clean (111) surface of copper, reaction TaCl5 → TaCl4* + Cl* at a full inhibitor layer of butanethiol (bound by BuSH → C4H9S* + ½ H2; 6.1 per nm²), less one molecule per cell,, 1.48 nm² cell, gas at 10 Pa
functional: transition-state theory on optB88-vdW//r2SCAN+rVV10
remark: not checked against measurements; with estimated vibrations
base-10 logarithm of the unimolecular rate constant from the adsorbed state in s⁻¹ at 400 °C: 3.5

amorphous Si3N4 surface terminated with 4.3 NH2 and 4.3 NH per nm², etch step (*N)2(*NH)Si(NH2) + HF(g) → (*N)2SiF(NH2)···*NH2 (HF adding across the Si-N back bond (to *NH), with a neighbouring group of the surface as the proton's relay), at the Si that starts bonded to N at 1.71, N at 1.71, N at 1.81 and N at 1.85 Å, 1.16 nm² cell
functional: r2SCAN+rVV10
remark: not checked against measurements; its edge-sharing tetrahedra may be unusually reactive; one patch of a glass that a learned potential made; one site of one small amorphous model; other bonds change too; the surface is metastable, as it has a lower form
product energy minus the sum of the isolated reactant energies: -2.96 eV